{"compound": "CBi2", "space_group": "P-3", "method": "r²SCAN+rVV10", "largest atom-resolved magnetic moment [Bohr magnetons]": 0.10, "volume magnetization μ0M [T]": 0.01, "magnitude of the spin polarisation of the Fermi-level density of states [%]": 9}
{"compound": "Mg2 O4 Pb1", "space_group": "Pnma", "method": "r²SCAN", "V/N [Å3/atom]": 11.9}
{"compound": "F8 Sb1 V1", "space_group": "C2/m", "method": "r²SCAN+rVV10", "ΔEf [eV atom⁻¹]": -2.71}
{"compound": "Mg4BAsSe4", "space_group": "Pca21", "method": "r²SCAN+rVV10", "ΔEf [eV atom⁻¹]": -1.12}
{"compound": "Co2Rh", "space_group": "Fd-3m", "system": "(100) surface", "method": "r²SCAN", "surface energy γ [J/m2]": 2.47}
{"compound": "Ga3 Ge1 Mn4", "space_group": "P4/mmm", "system": "(110) facet", "method": "r²SCAN", "surface energy γ [J/m2]": 1.11}
{"compound": "La5 O18 Ru1 Ti4", "space_group": "R3", "method": "r²SCANh", "total magnetic moment per atom [μB per atom]": 0.00}
{"compound": "wurtzite CuH", "method": "the RPA on a second structure type (on r²SCAN's orbitals)", "relative energy of the rocksalt phase in the random-phase approximation [meV per atom]": 154}
{"compound": "Be1 Cu2 O3", "space_group": "I4̄m2", "method": "a study of an altermagnet's splitting in HSE06 (with r²SCAN+U's k-mesh correction)", "remark": "from a coarse k-mesh", "mean AM spin splitting at the HSE06 level [eV]": 0.346}
{"compound": "Cu2 Ge1 Ni1 P4", "space_group": "P2₁", "method": "r²SCAN+rVV10", "ΔEf [eV atom⁻¹]": -0.18}
{"compound": "As1 Hg1 Na1", "space_group": "P6₃mc", "method": "r²SCAN+rVV10", "ΔEf [eV atom⁻¹]": -0.34}
{"compound": "O2 Te1", "space_group": "P4₂/mnm", "method": "r²SCAN+rVV10", "density ρ [g cm⁻³]": 6.15, "E_compound − E_competing phases [meV per atom]": 332, "cohesion energy [eV atom⁻¹]": 3.52, "experiment": "O2 Te1 (P41212): cohesive energy 241.8 kcal/mol; O2 Te1 (phase not stated): density 5.91 g/cm³ (one of two forms listed, form not named)"}
{"compound": "Be7 Co2 Ga3 Pt8", "space_group": "P4/mmm", "method": "r²SCAN", "density ρ [g cm⁻³]": 13.80, "E_compound − E_competing phases [meV per atom]": 55, "cohesion energy [eV atom⁻¹]": 5.12, "density of states at the Fermi energy [per eV per atom]": 0.22}
{"compound": "cubic perovskite BaMoO₃", "system": "double counting: following, bands: pbesol, kelvin: 600", "method": "PBEsol+DMFT at 600 K", "magnetic-ion contribution to the states at the poorer edge of the DMFT gap (0 if there is no gap or a wide band sets it) [%]": 0.00}
{"compound": "Al2 S4 Ti1", "space_group": "Pmmn", "method": "r²SCAN+rVV10", "remark": "the magnetic order is undecided", "total magnetic moment per atom [μB per atom]": 0.00}
{"compound": "Al1 In1 Sn1", "space_group": "P4/nmm", "method": "r²SCAN", "V/N [Å3/atom]": 25.6}